First-principles data

coincidence interface of tetragonal WSi2(110) with Ta-terminated WC-type TaN(0001), matched at 4:9 surface cells, rotated by 0.2°, TaN strained by 3.1% and 2.3% by r2SCAN+rVV10 (remark: not checked against measurements; an idealized interface) → work of cleaving inside the WSi2, leaving its interfacial layer attached 4.63 J/m²